Computed values

Cd2Pb4Te5Se in C2/m, no. 12, (001) plane strained biaxially by -2% by r²SCAN -> energy relative to the unstrained cell 5.247 meV/atom, mean in-plane stress, positive in tension -1.346 GPa
Hf2ScN3 in P-3m1, no. 164 by r²SCAN -> lattice constant a 3.192 Å, lattice constant c 7.822 Å, density 10.68 g/cm³, mean distance to the nearest neighbour 2.249 Å